Computed values

crystal, space group, case, theory, remark, optical extinction coefficient at a wavelength of 193 nm
Pb4CdSe5, I4/mmm, -, PBEsol, -, 1.529
VSrSbO6, P-1, "P-1 ordering, 67% unlike pairs", PBEsol, doubtful: two programs disagree under PBEsol, 1.071
AlAgBaF6, P312, -, PBEsol, -, 0.280
TiCaCl6, R-3, -, PBEsol, -, 1.246
Cd2MgSSe2, P-3m1, -, PBEsol, -, 1.948
LiGa2PSe2, I-4m2, -, PBEsol, -, 2.586
RhAuO2, R-3m, [1-100]–[0001] shear strain: +5.4%, PBEsol, doubtful: two programs disagree under PBEsol, 1.317
molybdenum(III) chloride (MoCl3), Pm-3m, pressurized to 1 GPa, MS-PBEl, doubtful, 1.392
FePb2H6, Fm-3m, -, LDA, -, 2.629
ZnCa3O4, Amm2, -, PBEsol, -, 0.965
CuRuW, I4mm, -, PBEsol, doubtful: two programs disagree under PBEsol, 2.650
LiBSe2, I-42d, -, PBEsol, -, 2.303
sodium aluminum double tungstate (NaAlW2O8), P-3m1, -, HSE06, doubtful: two programs disagree under PBEsol, 0.096
IrAsS, Pmn21, -, PBEsol, -, 2.241
Ga2SiSe, I-42d, -, PBEsol+D3, -, 2.448
gold (Au), -, biaxially strained by +0.75% in the (111) plane, r2SCAN, -, 1.293